{"formula": "wurtzite Al₀.₇₅Sc₀.₂₅N doped with 4.17% B on the cation sites", "case": "fully relaxed, single Al₃₄Sc₁₂B₂N₄₈ SQS", "xc": "r2SCAN+rVV10", "crystal volume per cation-sublattice site [Å³]": 22.00, "ratio of lattice constants c/a": 1.550, "⟨u⟩": 0.3916}
{"formula": "GaN(0001), with OH on three in four of the top Ga atoms and H2O on the rest, after adsorbing 3.8 HCl per nm²", "case": "1.05 nm² cell", "xc": "r2SCAN+rVV10", "remark": "a rebuilt layer, which a real surface needn't reach; the polar slab has an unscreened field; the starting surface has a lower form", "q_H from Bader charge analysis, averaged over added H with 1 N in the first coordination shell [e]": 0.39, "d_H-N (avg.), added H bound to 1 N [angstrom]": 1.019}